Computed values

We ran r2SCAN-D4//ωB97X-D3(BJ) on the gas-phase dissociation AlCl2(dmae) → AlCl(dmae) + Cl (dmae: 2-dimethylaminoethoxo) (remark: not checked against measurements) and found that its bond dissociation energy at 0 K is 5.31 eV.